{"compound": "PhSH adsorbed on bare Ru(0001)", "system": "associative (non-dissociative) adsorption at 0.99 nm⁻²", "method": "vdW-DF2", "remark": "the same calculation in r2SCAN+rVV10 missed its lab check; at best metastable, as a reacted form is lower in r2SCAN+rVV10", "adsorption energy (negative if bound) [eV]": -1.02}
{"compound": "low-density non-crystalline InGaZnO4 (mass density 4.75 g/cm³)", "system": "O atom (bonded to 1 In and 2 Zn at 1.87 to 2.05 Å), melt-quench model no. 3, without defects", "method": "LAK on r2SCAN geometries", "remark": "such values missed their lab check; a learned potential made the glass", "quadrupole coupling C_Q of ¹⁷O [MHz]": 4.66}
{"compound": "gas-phase reaction Al(SiH3)3 → Al(SiH3)2 + SiH3", "method": "CCSD(T)//PBE0-D3(BJ)", "remark": "not checked against measurements", "bond dissociation enthalpy at 298 K [kJ/mol]": 280.0}
{"compound": "monoclinic (P21/c) Hf0.5Zr0.5O2 with Gd on 3.12% of the cation sites and Ta on 3.12% of the cation sites", "system": "stress-free, one quasi-random Hf15Zr15GdTaO64 cell", "method": "DFT (PBEsol)", "remark": "not checked against measurements; 4f levels left out", "calculated band gap (counting any defect levels) [eV]": 3.57}
{"compound": "Ti(CH2)(CH3) adsorbed on the N/Ti-terminated TiN(100) surface", "method": "rev-vdW-DF2", "net Bader charge on the adsorbate [e]": -0.26, "work function change on adsorption (one adsorbate per 1.07 nm²) [eV]": 0.40, "highest harmonic wavenumber of the adsorbate [cm-1]": 3052}
{"compound": "α-quartz silica", "space_group": "P3221", "system": "vacancy on the O sublattice (V_O), total magnetization (μB): 1 for q = +1, 0 for q = 0, metastable minimum for q = +1", "method": "DD-r2SCAN", "remark": "one charge is never the lowest (negative U); from an extrapolated curve; such barriers missed their lab check, and real ones can be far lower", "classical capture barrier from the configuration-coordinate curves (hole capture at charge 0) [eV]": 0.34}
{"compound": "free-standing rutile (P42/mnm) SnO2(110) slab with 3 cation layers", "system": "without adsorbed species", "method": "r2SCAN+rVV10", "remark": "not checked against measurements; the k-mesh can miss a band edge", "electron affinity (from the bulk band edge, mean of both faces) [eV]": 6.41}
{"compound": "H2 adsorbed on the Si-terminated HfSi(210) surface (b < c < a)", "method": "detailed balance with unit sticking on r2SCAN+rVV10//rev-vdW-DF2", "remark": "the same calculation in rev-vdW-DF2 missed its lab check on binding energies", "log10 of the desorption rate constant in s⁻¹ (200 °C)": 10.4, "log10 of the desorption rate constant in s⁻¹ (300 °C)": 11.1, "log10 of the desorption rate constant in s⁻¹ (400 °C)": 11.5}